According to MACE-MPA-0 (machine-learned potential), MnRh2TeO8 in P2/m (remark: doubtful) has a Hill-averaged shear modulus G_H of 63.09 GPa, an E_VRH of 165.6 GPa, a Poisson's ratio (Voigt–Reuss–Hill average) of 0.312, a speed of sound (longitudinal, polycrystalline) of 6.103 km s⁻¹, a speed of sound (shear waves, polycrystal) of 3.191 km s⁻¹ and a Debye temperature from elastic wave velocities of 470.4 K.

At the SevenNet-l3i5 (machine-learned potential) level, tetragonal YLuAg4O8 in I-4 shows a Hill-averaged shear modulus G_H of 37.69 GPa, an E_VRH of 103.7 GPa, a single-crystal elastic constant C11 of 199.5 GPa, a single-crystal elastic constant C12 of 102.8 GPa, a single-crystal elastic constant C13 of 99.97 GPa and a single-crystal elastic constant C33 of 246.1 GPa.

At the PET-MAD-S 1.6 (machine-learned potential) level, CsIF6 in R-3 shows a Hill-averaged shear modulus G_H of 8.61 GPa, an E_VRH of 21.40 GPa, a single-crystal elastic constant C11 of 32.76 GPa, a single-crystal elastic constant C12 of 8.18 GPa, a single-crystal elastic constant C13 of 2.69 GPa and a single-crystal elastic constant C33 of 32.33 GPa.

According to PBEsol, CsK5As2 in P3m1 has a Hill-averaged shear modulus G_H of 5.70 GPa, an E_VRH of 15.00 GPa, a single-crystal elastic constant C11 of 22.28 GPa, a single-crystal elastic constant C12 of 12.91 GPa, a single-crystal elastic constant C13 of 5.99 GPa and a single-crystal elastic constant C33 of 27.65 GPa.

According to MACE-MPA-0 (machine-learned potential), cubic Ru3GaC in Pm-3m has a Hill-averaged shear modulus G_H of 97.53 GPa, an E_VRH of 264.9 GPa, a single-crystal elastic constant C11 of 506.9 GPa, a single-crystal elastic constant C12 of 212.4 GPa, a single-crystal elastic constant C44 of 73.59 GPa and a Poisson's ratio (Voigt–Reuss–Hill average) of 0.358.

At the MACE-MPA-0 (machine-learned potential) level, VMn2 in Fd-3m shows a Hill-averaged shear modulus G_H of 77.62 GPa, an E_VRH of 206.0 GPa, a single-crystal elastic constant C11 of 292.3 GPa, a single-crystal elastic constant C12 of 151.3 GPa, a single-crystal elastic constant C44 of 82.77 GPa and a Poisson's ratio (Voigt–Reuss–Hill average) of 0.327.

At the SevenNet-0 (machine-learned potential) level, Sn6Te5Se in C2/m shows a Hill-averaged shear modulus G_H of 20.68 GPa, an E_VRH of 52.65 GPa, a Poisson's ratio (Voigt–Reuss–Hill average) of 0.273, a speed of sound (longitudinal, polycrystalline) of 3.275 km s⁻¹, a speed of sound (shear waves, polycrystal) of 1.830 km s⁻¹ and a Debye temperature from elastic wave velocities of 191.0 K.

At the PET-OMat-S (machine-learned potential) level, hexagonal SrNiPdSi in P-6m2 shows a Hill-averaged shear modulus G_H of 25.57 GPa, an E_VRH of 68.16 GPa, an E − E(R3m) of -0.39 meV/atom, a Poisson's ratio (Voigt–Reuss–Hill average) of 0.333, a speed of sound (longitudinal, polycrystalline) of 4.189 km s⁻¹ and a speed of sound (shear waves, polycrystal) of 2.096 km s⁻¹.

At the r2SCAN+D3(BJ) level, SiP in R3m shows a Hill-averaged shear modulus G_H of 32.39 GPa, an E_VRH of 77.86 GPa, a single-crystal elastic constant C11 of 189.9 GPa, a single-crystal elastic constant C12 of 35.95 GPa and a single-crystal elastic constant C13 of 9.35 GPa.

According to vdW-DF-cx, rhombohedral RbBrF2 in R-3m (on the lattice of CsBrF2) has a Hill-averaged shear modulus G_H of 2.11 GPa, an E_VRH of 5.79 GPa, a single-crystal elastic constant C11 of 12.88 GPa, a single-crystal elastic constant C12 of 3.64 GPa and a single-crystal elastic constant C13 of 5.23 GPa.

At the PET-OMat-S (machine-learned potential) level, monoclinic Ag2BiAlSe4 in C2/m shows a Hill-averaged shear modulus G_H of 16.93 GPa, an E_VRH of 46.23 GPa, a Poisson's ratio (Voigt–Reuss–Hill average) of 0.365, a speed of sound (longitudinal, polycrystalline) of 3.374 km s⁻¹, a speed of sound (shear waves, polycrystal) of 1.555 km s⁻¹ and a Debye temperature from elastic wave velocities of 184.1 K.

According to MACE-MPA-0 (machine-learned potential), monoclinic Fe2PtMn2Ni2 in C2/m has a Hill-averaged shear modulus G_H of 75.82 GPa, an E_VRH of 194.3 GPa, a Poisson's ratio (Voigt–Reuss–Hill average) of 0.281, a speed of sound (longitudinal, polycrystalline) of 4.956 km s⁻¹, a speed of sound (shear waves, polycrystal) of 2.734 km s⁻¹ and a Debye temperature from elastic wave velocities of 391.0 K.

At the PBEsol level, orthorhombic LaScO3 in Imma (on the lattice of LaYO3) shows a Hill-averaged shear modulus G_H of 37.78 GPa, an E_VRH of 97.91 GPa, a Poisson's ratio (Voigt–Reuss–Hill average) of 0.296, a speed of sound (longitudinal, polycrystalline) of 5.059 km s⁻¹ and a speed of sound (shear waves, polycrystal) of 2.725 km s⁻¹.

According to PBEsol, hexagonal CsAcTe2 in P6_3/mmc has a Hill-averaged shear modulus G_H of 13.27 GPa, an E_VRH of 33.79 GPa, a single-crystal elastic constant C11 of 41.20 GPa, a single-crystal elastic constant C12 of 17.19 GPa and a single-crystal elastic constant C13 of 16.82 GPa.

According to PET-MAD-S 1.6 (machine-learned potential), rhombohedral Pb5S2SeTe2 in R-3m has a Hill-averaged shear modulus G_H of 23.34 GPa, an E_VRH of 60.04 GPa, a single-crystal elastic constant C11 of 76.59 GPa, a single-crystal elastic constant C12 of 26.46 GPa, a single-crystal elastic constant C13 of 37.61 GPa and a single-crystal elastic constant C33 of 64.60 GPa.

According to HSE06, cubic Cs2NaCrF6 in Fm-3m has a Hill-averaged shear modulus G_H of 17.43 GPa, an E_VRH of 45.29 GPa, a single-crystal elastic constant C11 of 50.90 GPa, a single-crystal elastic constant C12 of 30.85 GPa, a single-crystal elastic constant C44 of 25.25 GPa and a largest on-site spin moment of 2.596 μ_B.

According to SevenNet-l3i5 (machine-learned potential), Ca3SeO6 in R-3 has a Hill-averaged shear modulus G_H of 48.29 GPa, an E_VRH of 125.8 GPa, a single-crystal elastic constant C11 of 198.4 GPa, a single-crystal elastic constant C12 of 76.47 GPa, a single-crystal elastic constant C13 of 53.26 GPa and a single-crystal elastic constant C33 of 193.6 GPa.

At the EAM (force field) level, monoclinic Pd3Ag2Cu2 in C2/m shows a Hill-averaged shear modulus G_H of 37.39 GPa, an E_VRH of 103.6 GPa, a Poisson's ratio (Voigt–Reuss–Hill average) of 0.385, a speed of sound (longitudinal, polycrystalline) of 4.317 km s⁻¹, a speed of sound (shear waves, polycrystal) of 1.868 km s⁻¹ and a Debye temperature from elastic wave velocities of 256.7 K.

According to MACE-MPA-0 (machine-learned potential), Au4Ag4Ge in I4/mmm has a Hill-averaged shear modulus G_H of 17.97 GPa, an E_VRH of 50.69 GPa, a single-crystal elastic constant C11 of 116.7 GPa, a single-crystal elastic constant C12 of 75.62 GPa, a single-crystal elastic constant C13 of 90.46 GPa and a single-crystal elastic constant C33 of 107.0 GPa.

According to MACE-MPA-0 (machine-learned potential), tetragonal V2CrIr9 in P4/mmm has a Hill-averaged shear modulus G_H of 224.3 GPa, an E_VRH of 553.0 GPa, a single-crystal elastic constant C11 of 598.0 GPa, a single-crystal elastic constant C12 of 221.2 GPa, a single-crystal elastic constant C13 of 219.8 GPa and a single-crystal elastic constant C33 of 586.8 GPa.

According to MACE-MPA-0 (machine-learned potential), tetragonal Mn7Ni in I4/mmm (remark: not the ground state) has a Hill-averaged shear modulus G_H of 73.63 GPa, an E_VRH of 184.6 GPa, a single-crystal elastic constant C11 of 173.4 GPa, a single-crystal elastic constant C12 of 113.0 GPa, a single-crystal elastic constant C13 of 92.55 GPa and a single-crystal elastic constant C33 of 181.1 GPa.

At the PET-OMAD-S (machine-learned potential) level, cubic TiCu5 in F-43m shows a Hill-averaged shear modulus G_H of 74.60 GPa, an E_VRH of 192.2 GPa, a single-crystal elastic constant C11 of 230.3 GPa, a single-crystal elastic constant C12 of 112.0 GPa, a single-crystal elastic constant C44 of 87.08 GPa and a Poisson's ratio (Voigt–Reuss–Hill average) of 0.288.

According to PBEsol, trigonal CdHgZnSe3 in P3m1 has a Hill-averaged shear modulus G_H of 17.28 GPa, an E_VRH of 46.88 GPa, a single-crystal elastic constant C11 of 79.25 GPa, a single-crystal elastic constant C12 of 40.70 GPa, a single-crystal elastic constant C13 of 39.17 GPa and a single-crystal elastic constant C33 of 94.66 GPa.

At the r2SCAN level, trigonal La6O6SeS2 in P-31m (on the lattice of Yb6O6SeS2) shows a Hill-averaged shear modulus G_H of 54.95 GPa, an E_VRH of 154.6 GPa, a single-crystal elastic constant C11 of 344.4 GPa, a single-crystal elastic constant C12 of 270.8 GPa and a single-crystal elastic constant C13 of 225.9 GPa.